Calculated properties

According to r2SCAN ΔSCF on r2SCAN+rVV10 geometries, a surface Si atom (bonded to 3 Si, and to Co of the adsorbate; 0.2 Å below the adsorbate-free surface's top heavy atom) beside intact adsorbed CoCp(CO)2 on bare Si(100), with buckled dimers (p(2×2)) (coverage 0.85 per nm²) (remark: its lab check passed, but had no case like this; partly dissociated, with a bond stretched by over 18%) has an EB(Si 2p3/2) (adsorbate-free surface E_vac = 0, calibrated to one experimental line) of 103.89 eV, a Si 2p3/2 chemical shift referenced to the substrate's own Si 2p3/2 line of -0.36 eV, a Si 2p3/2 CLS in the initial-state approximation, relative to the substrate peak of -0.33 eV and a Si 2p3/2 core-level shift from the substrate line (final-state part only) of -0.03 eV.
According to RPBE ΔSCF on r2SCAN+rVV10 geometries, a surface Si atom (bonded to 3 Co and 3 Si, and to Cl of the adsorbate; 0.1 Å below the adsorbate-free surface's top heavy atom; one of 3 alike) beside intact adsorbed BCl3 on clean CoSi2(111) surface with Si–Co–Si trilayer termination (coverage = 0.91/nm2) (remark: its lab check passed, but had no case like this; at best metastable, as a reacted form is lower) has a Si 2p3/2 core-level binding energy relative to EF (calibrated against one experimental peak) of 99.58 eV and a Si 2p3/2 chemical shift referenced to the substrate's own Si 2p3/2 line of 0.08 eV.
According to RPBE ΔSCF on r2SCAN+rVV10 geometries, a surface Si atom (bonded to 4 Ni and Si, and to Cl and Mo of the adsorbate; 0.2 Å above the adsorbate-free surface's top heavy atom) beside intact adsorbed MoOCl4 on bare, unpassivated NiSi(010) (space group No. 62, Pnma setting, b shortest) (coverage = 0.89/nm2) (remark: its lab check passed, but had no case like this; the thin slab distorts; the surface is metastable, as it has a lower form; at best metastable, as a reacted form is lower) has a Si 2p3/2 core-level binding energy relative to EF (calibrated against one experimental peak) of 99.86 eV and a Si 2p3/2 chemical shift referenced to the substrate's own Si 2p3/2 line of 0.18 eV.
According to r2SCAN ΔSCF on r2SCAN+rVV10 geometries, a surface Si atom (bonded to 3 O, and to C of the adsorbate; 1.3 Å below the adsorbate-free surface's top heavy atom) beside reacted hexafluorobutadiene (inserted into a surface Si-O bond) on dried amorphous SiO2, with strained, exposed Si and 1.4 free OH per nm² (coverage 0.69 per nm²) (remark: its lab check passed, but had no case like this; one small patch, and a learned potential made the glass; the surface is metastable, as it has a lower form; other products may be lower) has an EB(Si 2p3/2) (adsorbate-free surface E_vac = 0, calibrated to one experimental line) of 108.64 eV, a Si 2p3/2 chemical shift referenced to the substrate's own Si 2p3/2 line of -0.17 eV, a Si 2p3/2 CLS in the initial-state approximation, relative to the substrate peak of 0.07 eV and a Si 2p3/2 core-level shift from the substrate line (final-state part only) of -0.24 eV.
At the r2SCAN ΔSCF on r2SCAN+rVV10 geometries level, a surface Si atom (bonded to 3 N, and to Cl of the adsorbate; 0.3 Å below the adsorbate-free surface's top heavy atom; one of 2 alike) beside intact adsorbed SiCl4 on clean β-Si3N4(0001) slab (coverage = 0.67/nm2) (remark: its lab check passed, but had no case like this; the surface is metastable, as it has a lower form; at best metastable, as a reacted form is lower) shows an EB(Si 2p3/2) (adsorbate-free surface E_vac = 0, calibrated to one experimental line) of 107.08 eV, a Si 2p3/2 chemical shift referenced to the substrate's own Si 2p3/2 line of 0.27 eV, a Si 2p3/2 CLS in the initial-state approximation, relative to the substrate peak of 0.31 eV and a Si 2p3/2 core-level shift from the substrate line (final-state part only) of -0.04 eV.